First-principles data

| compound | space group | system | method | remark | result |
|---|---|---|---|---|---|
| monoclinic CsBC4N4 | C2/c | neutral carbon-site vacancy, 40-atom host supercell | mTASK | - | total spin magnetic moment of the cell 2.009 μB; largest atomic spin magnetic moment 1.329 μB |
| Mg2AlBiO6 | R3 | neutral Mg vacancy (site 2 of 2), 40-atom cell | PBEsol | - | total spin magnetic moment of the cell 2 μB; largest atomic spin magnetic moment 0.294 μB |
| tetragonal barium titanate | P4mm | neutral oxygen-site vacancy (next to 1 Ti), 30-atom host supercell | r2SCAN+rVV10 | doubtful | total spin magnetic moment of the cell 1.954 μB |
| NaMgCuF6 | P312 | neutral F vacancy, 27-atom cell | r2SCAN+rVV10 | - | total spin magnetic moment of the cell 5 μB; largest atomic spin magnetic moment 1.219 μB |
| trigonal InGa2Al3P6 | P3m1 | neutral gallium-site vacancy (site 2 of 2), 48-atom host supercell | LDA | doubtful: the moment doesn't fit the electron count, so bands are partly filled on this k-mesh | total spin magnetic moment of the cell 1.146 μB; largest atomic spin magnetic moment 0.554 μB |
| monoclinic Hf2Zr2S5Se3 | Pm | neutral selenium-site vacancy (site 3 of 3), 24-atom host supercell | rev-vdW-DF2 | doubtful: the moment doesn't fit the electron count, so bands are partly filled on this k-mesh | total spin magnetic moment of the cell 1.544 μB; largest atomic spin magnetic moment 0.256 μB |
| monoclinic Ti3Si5C8 | Pm | boron substituting for silicon (site 4 of 5), substituted fraction x = 1/10 | r2SCAN+D3(BJ)-ATM | doubtful: the cell isn't fully relaxed | total spin magnetic moment of the cell 1 μB; largest atomic spin magnetic moment 0.413 μB |
| monoclinic lithium chromium pyrophosphate (LiCrP2O7) | P21 | arsenic substituting for oxygen (site 1 of 7), substituted fraction x = 1/28 | SOGGA | - | total spin magnetic moment of the cell 11 μB; largest atomic spin magnetic moment 2.787 μB |
| tetragonal BeCu2Cl4 | I-42m | neutral chlorine-site vacancy, 35-atom host supercell | r2SCAN+D4 | - | total spin magnetic moment of the cell 1 μB; largest atomic spin magnetic moment 0.147 μB |
| tetragonal BaSrAg2Te2F2 | P4mm | bismuth substituting for tellurium (site 2 of 2), substituted fraction x = 1/8 | N12 | doubtful | total spin magnetic moment of the cell 0.333 μB; largest atomic spin magnetic moment 0.070 μB |
| rhombohedral Sc2CoSnO6 | R3 | neutral scandium-on-cobalt antisite, 40-atom host supercell | r2SCAN | - | total spin magnetic moment of the cell 8 μB; largest atomic spin magnetic moment 2.415 μB |
| 2H-molybdenum disulfide | - | cobalt substituting for molybdenum, substituted fraction x = 1/8 | r2SCAN+rVV10 | - | total spin magnetic moment of the cell 3 μB; largest atomic spin magnetic moment 1.826 μB |